Simulation summary

rev-vdW-DF2 run on the reaction acac* + NH3* → Hacac* + NH2* on Ru(10-15), Hacac: acetylacetone (enol), acac: acetylacetonate (remark: not checked against measurements) finished: reaction energy with each species adsorbed separately = 0.04 eV
HSE run on Ga3Hf2 in Fdd2, r2SCAN structure, axes c < a < b finished: mean Fermi velocity vF = 5.62 ×10⁵ m/s
r2SCAN+rVV10 run on rutile-structured TiO2 with 2 lutetium substituted for titanium and 1 missing oxygen atom per 16 formula units, lowest arrangement found, stress-free, space group P1 (remark: not checked against measurements; the rutile cell can't hold a distortion that may lower it) finished: mean bond distance around Ti = 1.933 Å, minimum first-shell bond length R_min of Ti = 1.762 Å, effective coordination number (ECoN) of Ti = 5.4, maximum atomic displacement of Ti relative to its ideal position = 0.44 Å, mean bond distance around Lu = 2.165 Å, minimum first-shell bond length R_min of Lu = 2.126 Å
PBE0-D3(BJ)//ωB97X-D3(BJ) run on gas-phase ion-pair formation e⁻ + MgCl(OiPr) → MgCl⁻ + OiPr⁺ (rearranged) + e⁻ (remark: not checked against measurements) finished: thermodynamic energy threshold E_thr at 0 K = 7.97 eV
transition-state theory on optB88-vdW//r2SCAN+rVV10 run on bare TiN(100), bis(ethylbenzene)molybdenum adsorbed on a full inhibitor layer of ethanol (bound by EtOH → C2H5O* + ½ H2; 6.7 per nm²), 1.78 nm² cell (remark: not checked against measurements; its electronic state is in doubt; with estimated vibrations) finished: log10(k_des/s⁻¹) for molecular desorption at 150 °C = 9.2, log10(k_des/s⁻¹) for molecular desorption at 250 °C = 11.0, log10(k_des/s⁻¹) for molecular desorption at 350 °C = 12.1
r2SCAN+rVV10 run on clean bixbyite In2O3(111), reaction In* + CH3SH(g) → In(SCH3)* + H* (on O) at a top In atom (originally bonded to 5 O), 1.78 nm² cell (remark: not checked against measurements; a state may be metastable) finished: reaction energy of ligand uptake = -1.08 eV
r²SCAN run on diamond cubic Si in Fd-3m, interstitial N next to interstitial O, charge +1, Cs symmetry, atom: the defect's N, with 3 Si as neighbours finished: largest wavenumber from the one-atom partial Hessian (rest of the lattice frozen) = 927 cm⁻¹, ν̃_E (intermediate-stiffness axis, all other atoms fixed) = 707 cm⁻¹, Einstein wavenumber along the softest principal axis (all other atoms fixed) = 298 cm⁻¹
harmonic transition-state theory on optB88-vdW//rev-vdW-DF2 run on the reaction Mo(acac)* → Mo(CH3C(O)CHC(CH2)O)* + H* on Mo(111), acac: acetylacetonate (remark: the same calculation in rev-vdW-DF2 missed its lab check on barriers) finished: lg(k_fwd/s⁻¹) at 200 °C = 8.4, lg(k_fwd/s⁻¹) at 300 °C = 9.2, lg(k_fwd/s⁻¹) at 400 °C = 9.7, common logarithm of the rate constant of the back reaction in s⁻¹ per site, at 300 °C and unit coverages = 3.3
HSE run on H_i in amorphous InGaZnO4, mean over 10 sites with 2 Zn around the site, Fermi level at the conduction band minimum, against ½H2 (remark: a learned potential made the glass; not checked against measurements) finished: ΔEf for q = -1, considering only hydridic H for q = -1 = 1.15 eV
vdW-DF2 run on dicobalt hexacarbonyl tert-butylacetylene adsorbed on bare Ir(111), coverage 0.63 per nm², reacted: split into Co2C10H9O4 (on Ir), 2 × CO (on Ir) and H (on Ir), 1 C-H and 2 Co-C bonds opened (remark: the same calculation in r2SCAN+rVV10 missed its lab check; other products may be lower) finished: reactive adsorption energy from the gas (negative if exothermic) = -3.51 eV
r2SCAN-D4//ωB97X-D3(BJ) run on the gas-phase dissociative ionization e⁻ + Zr(MeCp)(OMe) → Zr(OMe) + MeCp⁺ + 2 e⁻ (remark: not checked against measurements; a ground state's spin is unsure) finished: thermodynamic energy threshold E_thr at 0 K = 12.32 eV
ωB97M-V//ωB97X-D3(BJ) run on gaseous MoCl4(NEt2), name: tetrachloro(diethylamido)molybdenum (remark: the ion is at best metastable) finished: cation relaxation energy (E_relaxed − E_neutral geometry) = -0.11 eV
CCSD(T)//ωB97X-D3(BJ) run on the gas-phase dissociative ionization e⁻ + InHFCl → InHCl⁺ + F + 2 e⁻ (remark: not checked against measurements) finished: thermodynamic energy threshold E_thr at 0 K = 12.23 eV
rev-vdW-DF2 run on the reaction SiH3SiH2SiH2* → SiH2SiH2* + SiH3* on Si-terminated C49-TiSi2(021) (axes a < c < b) (remark: not checked against measurements) finished: reaction energy with each species adsorbed separately = -1.41 eV
HSE06 ΔSCF on r2SCAN+rVV10 geometries run on α-cristobalite SiO2(101) with 4.9 Q³ silanols/nm², surface O atom (bonded to Si, and to W of the adsorbate; 0.4 Å below the adsorbate-free surface's top heavy atom) beside the adsorbed product of the step O-H* + W(NtBu)2(NMe2)2 → O-W(NtBu)2(NMe2)* + HNMe2, coverage 0.61 per nm² (remark: its lab check passed, but had no case like this; the product may have lower forms) finished: O 1s XPS peak position on a binding-energy scale zeroed at the adsorbate-free surface's vacuum level and calibrated with one measured line = 536.93 eV, ΔBE(O 1s) vs. the substrate peak = -1.02 eV
PBE0-D3(BJ) on r2SCAN+rVV10 geometries run on amorphous SiO2 with one OH group to six Si (modelled as Si36O75H6), one CO molecule, at one cell's bottleneck, centred 2.33 Å from the nearest atom of the undisturbed glass, closest contact C to O 2.58 Å (remark: not checked against measurements; the glass is a bond-switching model; what the saddle joins is unconfirmed) finished: permeation barrier (highest point on the lowest-barrier path through the glass, relative to the free gas) = 0.34 eV, ETS − E_min for diffusion (TS: highest point of the easiest path through the glass, min: lowest-energy site) = 0.68 eV
optB88-vdW//r2SCAN+rVV10 run on native oxide of Co metal (wurtzite CoO(0001) model, 5.7 bridging OH groups per nm²), reaction O-H* + Ru(tmm)(CO)3 → O-Ru(CO)3(tmm·H)* (Ru(tmm)(CO)3 = tricarbonyl(trimethylenemethane)ruthenium) at a full inhibitor layer of acetic acid (bound by AcOH + OH* → C2H3O2* + H2O; 5.7 per nm²), less one molecule per cell,, 1.40 nm² cell (remark: not checked against measurements; other bonds change too; this method nearly closes the oxide's gap) finished: adsorbed-product state energy with respect to the isolated reactants = -1.06 eV
r2SCAN+rVV10//rev-vdW-DF2 run on CH2* + CH* formation from CH2CH* on the (10-11) plane of ε-TaN with a terminating N layer (remark: the same calculation in rev-vdW-DF2 missed its lab check) finished: activation energy from the adsorbed reactant = 1.28 eV
ωB97M-V//ωB97X-D3(BJ) run on gas-phase dissociative ionization e⁻ + SiMe2F(NHSiMe3) → SiMe2F + NHSiMe3⁺ (rearranged) + 2 e⁻ (remark: not checked against measurements) finished: thermodynamic energy threshold E_thr at 0 K = 10.81 eV
r²SCAN run on amorphous In-Ga-Zn oxide (In:Ga:Zn = 4:1:1), O atom (bonded to 3 In and 1 Zn; 3.79 Å from the defect) at interstitial H (charge +1; as a hydroxyl; nearest metals Zn at 2.4 Å, In at 2.5 Å, In at 2.6 Å, In at 2.7 Å and In at 2.7 Å) (remark: not checked against measurements; a learned potential made the glass; without the cell's charged background, about 0.2 eV higher per unit of positive charge; with the core hole its sign may differ) finished: initial-state contribution to the O 1s binding energy shift from the average over O atoms in the defect-free film = -0.07 eV, defect-induced initial-state shift in the O 1s binding energy of the same atom = -0.12 eV
CCSD(T)//ωB97X-D3(BJ) run on gas-phase dissociation 1,3,5-C6H3F3 → C6H3F2 (SMILES Fc1c[c]cc(F)c1) + F, parent molecule: 1,3,5-trifluorobenzene (remark: not checked against measurements) finished: BDE(0 K) = 5.37 eV
rev-vdW-DF2 run on clean (-111) surface of monoclinic HfO2, ordered monolayer of the carboxylic acid C13H23F3O2 (R-COOH → RCOO* + H*, R = 12,12,12-trifluorododecyl, H* on a surface anion), 2.29 molecules per nm², 1 per cell (remark: this kind of calculation missed its lab check; such tilts were far too large) finished: off-normal tilt of the molecular chains = 66 deg
transition-state theory on r2SCAN+rVV10 run on Si0.5Ge0.5(100)(2×1) with one F per dimer atom, etch step (*Si)2GeF2 → the surface without it + GeF2(g) (GeF2 leaving; once the site has reacted with 1 F2), at a site where one Ge atom starts bonded to F at 1.72, F at 1.77, Si at 2.39, Si at 2.40 Å, 1.22 nm² cell (remark: this method missed its lab check on barriers; one random arrangement of the alloy; the products lie above the transition state) finished: log10(k/s⁻¹) for barrier crossing at 25 °C = -19.8, log10(k/s⁻¹) for barrier crossing at 250 °C = -5.4, log10(k/s⁻¹) for barrier crossing at 600 °C = 2.3
r2SCAN+rVV10 run on isolated slab with 6 metal-atom layers built from bulk P21/c ZrO2 in the (100) orientation, with 1 × (O replaced by 2 F) on each face per 28 Å² cell (remark: not checked against measurements) finished: effective coordination number in cation layer 1 from the surface, averaged over both faces = 5.6, effective coordination number in cation layer 2 from the surface, averaged over both faces = 6.7, effective coordination number in cation layer 3 from the surface, averaged over both faces = 6.7